| crystal | system | method | remark | result |
|---|---|---|---|---|
| initially bare monoclinic HfO2(-111), after adding 10.7 HF per nm² | one impact of a neutral 25 eV Ar atom, incident along the normal, on a line that passes 1.26 Å from H 0.3 Å below the top and 1.79 Å from F 0.2 Å below the top, slab at 0 K | r²SCAN molecular dynamics | not checked against measurements; the total energy wasn't well conserved; one trajectory, not a mean | kinetic energy retained by the reflected argon 3.08 eV; kinetic energy of reflected argon normalised to its impact energy (E/E0) 12.3 %; kinetic energy of the H2O ejected from the front 0.38 eV; rotational and vibrational kinetic energy of the H2O ejected from the front (as it comes clear) 0.17 eV; kinetic energy of the HF ejected from the front 0.74 eV; rotational and vibrational kinetic energy of the HF ejected from the front (as it comes clear) 0.13 eV |
| restructured form of amorphous Al2O3 with F | one impact of a neutral 25 eV Ar atom, incident along the normal, aimed at a point 0.1 Å from the middle of the widest gap between the top atoms, on a line that passes 0.39 Å from Al 1.4 Å below the top and 1.55 Å from O 0.9 Å below the top, slab at 0 K | r²SCAN molecular dynamics | not checked against measurements; one trajectory, not a mean; a learned potential made the glass | kinetic energy retained by the reflected argon 2.03 eV; kinetic energy of reflected argon normalised to its impact energy (E/E0) 8.1 %; polar exit angle θf of scattered Ar, measured from the normal 40 deg; total scattering angle of reflected Ar with respect to the incident beam direction 140 deg |
| one-layer-thick 2D WSe2 | one impact of a neutral 25 eV Ar atom, incident along the normal, on a line that passes 1.12 Å from Se at the top and 1.16 Å from W 1.7 Å below the top, slab at 0 K | r²SCAN molecular dynamics | not checked against measurements; one trajectory, not a mean | kinetic energy retained by the reflected argon 6.18 eV; kinetic energy of reflected argon normalised to its impact energy (E/E0) 24.7 %; polar exit angle θf of scattered Ar, measured from the normal 15 deg; total scattering angle of reflected Ar with respect to the incident beam direction 165 deg |